An ordered monolayer of C6H6O (R-OH → RO* + H*, R = phenyl, H* on a surface anion) on bare anatase TiO2(101) was studied in rev-vdW-DF2 (remark: this kind of calculation missed its lab check), where its packing density with the lowest energy per molecule (out of 2.58, 3.45 and 5.17) equals 3.45 molecules/nm².
a Si dangling bond (backed by one Ge, one O and one Si) near the interface of HfO₂/SiO₂ on Si₀.₅Ge₀.₅(001) strained to Si (0.7 Å into the Si0.5Ge0.5 from interface 1, the upper (001) face of Si0.5Ge0.5 against SiO2, total charge 0, reaction: Si• + NH3 → Si-NH2 + H) was studied in RPBE + transition-state theory with a kT/h prefactor (remark: one path at one site in one model; the released atom ends up bonded, not free; not checked against measurements), where its log10 of the zero-point-corrected forward rate per second (at 125 °C) equals -20.7, its log10 of the zero-point-corrected forward rate per second (at 400 °C) equals -6.7, its log10 of the zero-point-corrected reverse rate per second (at 125 °C) equals -4.0 and its log10 of the zero-point-corrected reverse rate per second (at 400 °C) equals 3.1.
Within HSE06-D3(BJ)//r2SCAN+rVV10, the ligand transfer F* + Si(CH3)3(NMe2) → NMe2* + SiF(CH3)3, which hands NMe2 to a top Zn atom (originally bonded to 5 F) on ZnF₂ (110) (1.65 nm² slab cell) (remark: not checked against measurements) is found to have an adsorption energy before reaction (negative if bound) of -1.46 eV, a reaction energy (from the separated reactants to the separated products) of 0.16 eV, a reaction energy (from the separated reactants to the adsorbed products, before desorption) of -0.36 eV, a desorption energy of the gaseous product of 0.52 eV and a reaction energy (from the separated reactants to the separated products, in the surface's lowest form found) of 0.10 eV.
Within binary-encounter-Bethe (BEB) theory on G0W0 levels//ωB97X-D3(BJ), gaseous MgCl(OSiMe3) (name: chloro(trimethylsiloxo)magnesium) (remark: this method missed its lab check) is found to have a peak total electron-impact ionization cross section of 20.7 Å².